Calculated properties

AlAsO4 (aluminum arsenate) (F-43m) was studied in GGA-PBEsol, where its average electron effective mass equals 0.51 mₑ. GaAlAs2 (Pmm2) was studied in r²SCAN, where its atomic volume equals 22.8 A^3/atom. Sc3SbBi2 (P-3m1) was studied in HSE, where its single-crystal elastic constant C33 equals 102.2 GPa, its single-crystal elastic constant C44 equals 49.18 GPa, its Poisson's ratio νH in the Hill approximation equals 0.264, its aggregate compressional wave velocity VP equals 4.062 km s⁻¹, its isotropic aggregate VS equals 2.299 km s⁻¹ and its Debye temperature ΘD from the average sound velocity equals 255.7 K. YBrCl2 (P1) was studied in r2SCAN+D3(BJ)-ATM, where its atomic volume equals 32.2 A^3/atom. Within revTPSS, Zn3SSeTe (Imm2) is found to have an E_f of -0.54 eV atom⁻¹. Li2TeO3 (lithium tellurite) (P321) was studied in r2SCAN+D3(BJ), where its theoretical Eg (direct) equals 3.598 eV. ZrAuCd2 (P4/mmm) was studied in GGA-PBEsol (remark: without LO-TO splitting), where its maximum zone-center phonon frequency (no LO-TO splitting) equals 192 cm-1. Within HSE, Pb5Mg2S5Se2 (R3m) is found to have a theoretical VBM–CBM gap of 0.76 eV. Ag2HgGeTe4 (I-42m) (fixed Ag2HgSnTe4 cell) was studied in N12, where its theoretical VBM–CBM gap equals 0.00 eV. Within GGA-PBEsol, ordered Cd0.75Hg0.25F2 (Pm) is found to have a direction-averaged optical dielectric constant of 3.424 and an orientationally averaged refractive index in the long-wavelength limit of 1.851. Mg2CdTe3 (Cc) was studied in TM, where its E_f equals -0.67 eV atom⁻¹. PdPbF6 (R-3) (under biaxial strain of -2% in the (0001) plane) was studied in PET-MAD-S 1.6+D3(BJ) (machine-learned potential) (remark: without LO-TO splitting), where its maximum zone-center phonon frequency (no LO-TO splitting) equals 566 cm-1. Rb4Sn3GeSb2Bi2 (Cm) was studied in PET-OMat-S+D3(BJ) (machine-learned potential), where its atomic volume equals 38.1 A^3/atom. SrCa2NP (P4/mmm) was studied in HSE, where its atomic volume equals 22.5 A^3/atom. Within rSCAN, RbLiWO4 (I-4) (remark: doubtful: it includes the strain energy of another functional's geometry) is found to have an E_f of -2.40 eV atom⁻¹. V2MoRu (P4/mmm) was studied in MACE-MPA-0 (machine-learned potential) (remark: without LO-TO splitting), where its maximum zone-center phonon frequency (no LO-TO splitting) equals 275 cm-1.